Simulation summary

[rev-vdW-DF2] mercurous bromide (P6₃mc): structural energy difference relative to the I4/mmm form = 326.1 meV atom⁻¹
[DFT-r2SCAN] hydrogen (Cmce) (remark: doubtful: it includes the strain energy of another functional's geometry): structural energy difference relative to the I4/mmm form = -1.30 meV atom⁻¹
[DFT-PBEsol] CuF (P63mc): structural energy difference relative to the I4/mmm form = -78.09 meV atom⁻¹
[revPBE+D3(BJ)] AgNaO (I4/mmm), started as I-4m2: structural energy difference relative to the I4/mmm form = 0.00 meV atom⁻¹
[SevenNet-l3i5+D3(BJ) (machine-learned potential)] niobium(V) oxide (Pmmn): structural energy difference relative to the I4/mmm form = -157.7 meV atom⁻¹
[MACE-MPA-0 (machine-learned potential)] Fe₂Ni (Fd-3m): structural energy difference relative to the I4/mmm form = 193.6 meV atom⁻¹
[PET-OMat-S (machine-learned potential)] Se₅V₂ (Cmmm): structural energy difference relative to the I4/mmm form = -80.49 meV atom⁻¹
[DFT-PBEsol] tungsten mononitride (P6₃/mmc) (remark: doubtful: it includes the strain energy of another functional's geometry): structural energy difference relative to the I4/mmm form = -192.7 meV atom⁻¹
[SevenNet-l3i5 (machine-learned potential)] VO2 (Fm-3m): structural energy difference relative to the I4/mmm form = 132.4 meV atom⁻¹
[DFT (LDA)] Nb₂S₅ (Pmmn): structural energy difference relative to the I4/mmm form = -174.4 meV atom⁻¹
[rSCAN] hcp Cu (P63/mmc) (remark: doubtful: it includes the strain energy of another functional's geometry): structural energy difference relative to the I4/mmm form = -29.46 meV atom⁻¹
[MACE-MPA-0 (machine-learned potential)] Mg2SiO4 (P63mc): structural energy difference relative to the I4/mmm form = 76.57 meV atom⁻¹
[PBE+U] tetragonal bismuth titanate, started as Fmmm: structural energy difference relative to the I4/mmm form = 0.00 meV atom⁻¹
[PW91] NaSn2 (Fmmm) (remark: doubtful: it includes the strain energy of another functional's geometry): structural energy difference relative to the I4/mmm form = 8.56 meV atom⁻¹
[DFT-PBEsol] 2-manganese tetraphosphide: structural energy difference relative to the I4/mmm form = -571.2 meV atom⁻¹
[DFT-r2SCAN] AgORb (I4/mmm), started as I-4: structural energy difference relative to the I4/mmm form = 0.00 meV atom⁻¹
[DFT-PBEsol] Ta2O5 (Pbam) (remark: doubtful: it includes the strain energy of another functional's geometry): structural energy difference relative to the I4/mmm form = -54.16 meV atom⁻¹
[DFT-PBEsol] AgIn2 (I4/mmm), started as Fmmm (remark: doubtful: it includes the strain energy of another functional's geometry): structural energy difference relative to the I4/mmm form = 0.39 meV atom⁻¹
[DFT-r2SCAN] fluorite-type SiO2 (Fm-3m) (remark: doubtful: it includes the strain energy of another functional's geometry): structural energy difference relative to the I4/mmm form = 1325 meV atom⁻¹
[DFT-PBE] RbCuO (I4/mmm), started as I-4m2 (remark: doubtful: it includes the strain energy of another functional's geometry): structural energy difference relative to the I4/mmm form = -0.03 meV atom⁻¹
[TPSS] CoLa₂O₄ (Cmce), started as Cmc21 (remark: doubtful: it includes the strain energy of another functional's geometry): structural energy difference relative to the I4/mmm form = -0.73 meV atom⁻¹
[rSCAN] mercurous iodide (P6₃mc) (remark: doubtful: it includes the strain energy of another functional's geometry): structural energy difference relative to the I4/mmm form = 318.7 meV atom⁻¹
[vdW-DF] CsCl-type lithium chloride: structural energy difference relative to the I4/mmm form = 213.8 meV atom⁻¹
[DFT (LDA)] BaS2 (Cmmm) (remark: doubtful: it includes the strain energy of another functional's geometry): structural energy difference relative to the I4/mmm form = -3.73 meV atom⁻¹
[DFT-r2SCAN] vanadium pentasulfide (Cmmm) (remark: doubtful: it includes the strain energy of another functional's geometry): structural energy difference relative to the I4/mmm form = -105.6 meV atom⁻¹
[PBEsol+D3(BJ)] HgF (P63mc) (remark: doubtful: it includes the strain energy of another functional's geometry): structural energy difference relative to the I4/mmm form = 294.3 meV atom⁻¹
[MACE-MPA-0 (machine-learned potential)] barium peroxide (Cmmm) (remark: doubtful: it relaxed to a cell whose proportions differ from the given one's by over 8%): structural energy difference relative to the I4/mmm form = 143.9 meV atom⁻¹
[LDA+SOC] fcc tin (remark: doubtful: the k-mesh, or the interpolation on it, may be too coarse): structural energy difference relative to the I4/mmm form = 20.32 meV atom⁻¹
[MEAM (force field)] calcium (Im-3m): structural energy difference relative to the I4/mmm form = 0.00 meV atom⁻¹
[MACE-MPA-0 (machine-learned potential)] dhcp Co (P63/mmc): structural energy difference relative to the I4/mmm form = -80.57 meV atom⁻¹